Simulation summary

Within HSE06 + spin-orbit coupling, p-type transport in PbZrF6 (lead hexafluorozirconate) (Cmme, No. 67) is found to have a highest power factor over relaxation time (with a coefficient of at least 100 microvolt per K, 300 K) of 14 ×10¹⁰ W/(m K² s).